Simulation summary

| compound | space group | theory | remark | result |
|---|---|---|---|---|
| NbMnIrGa | F-43m | DFT (r2SCAN) | - | magnetic moment 0.00 Bohr magnetons per atom |
| Ti2Co3 | I4/mmm | DFT (r2SCAN) | - | 11 component of the elastic stiffness tensor in Voigt notation 270 GPa; 12 component of the elastic stiffness tensor in Voigt notation 117 GPa; 13 component of the elastic stiffness tensor in Voigt notation 107 GPa; 33 component of the elastic stiffness tensor in Voigt notation 255 GPa; 44 component of the elastic stiffness tensor in Voigt notation 96.9 GPa; 66 component of the elastic stiffness tensor in Voigt notation 113 GPa |
| C17H15BrO3S | P-1 | r2SCAN+rVV10 | - | NN C–H separation 1.08 Å; NN C–O separation 1.36 Å; closest C–C contact distance 1.37 Å; NN O–S separation 1.44 Å; NN C–Br separation 1.91 Å |
| ZrPt12In3 | P4/mmm | DFT (r2SCAN) | - | electric field gradient (EFG) Vzz at zirconium nuclei -0.62 ×10²¹ V/m²; zirconium electric field gradient (EFG) asymmetry parameter 0.00; Zr quadrupolar coupling magnitude 2.64 MHz; highest nuclear quadrupole resonance frequency of zirconium 0.792 MHz |
| CsMnCl3·2H2O | Pcca | r2SCAN+U | - | average partial charge on cesium by Bader partitioning 0.89 e; average partial charge on manganese by Bader partitioning 1.51 e; average partial charge on oxygen by Bader partitioning -1.26 e; average partial charge on hydrogen by Bader partitioning 0.61 e; average partial charge on chlorine by Bader partitioning -0.78 e |
| Hf3Ni4As4 | Pm | DFT (r2SCAN) | metallic, and in good metals electrons carry most of the heat | K/G 2.13; longitudinal wave velocity 4.88 km/s; vt 2.62 km/s; average speed of sound 2.93 km/s; Debye temperature TD 348 K; minimum lattice thermal conductivity 0.90 W m⁻¹ K⁻¹ |
| MnNiPtIn | F-43m | DFT (r2SCAN) | - | 450 nm reflectance 45 %; 550 nm reflectance 49 %; 633 nm reflectance 46 %; 650 nm reflectance 47 % |
| Sr2TiMoO6 | C2/m | r2SCAN+U | - | band-gap shift per unit pressure -6.3 meV/GPa; calculated band gap volume deformation potential 1.13 eV; calculated aV (lowest direct gap) -0.06 eV; volume scaling exponent of the magnetic moment 0.29; inverse volume compressibility 180 GPa |
| Fe2CoSn3 | Cmmm | DFT (r2SCAN) | - | DOS at the Fermi level 0.56 per eV per atom |
| CdAl2I8 | C2/m | r2SCAN+rVV10 | - | electric field gradient (EFG) Vzz at cadmium nuclei 3.50 ×10²¹ V/m²; cadmium electric field gradient (EFG) asymmetry parameter 0.15; electric field gradient (EFG) Vzz at aluminum nuclei -1.01 ×10²¹ V/m²; aluminum electric field gradient (EFG) asymmetry parameter 0.71; Al quadrupolar coupling magnitude 3.57 MHz; highest nuclear quadrupole resonance frequency of aluminum 0.991 MHz |
| Bi5Ga2O12 | C2/m | hybrid DFT (HSE06) | - | calculated band gap 0.00 eV |
| Ca5Pt2Au | I4/mcm | DFT (r2SCAN) | - | closest Pt–Pt contact distance 2.76 Å; NN Ca–Pt separation 2.94 Å; NN Ca–Au separation 3.27 Å |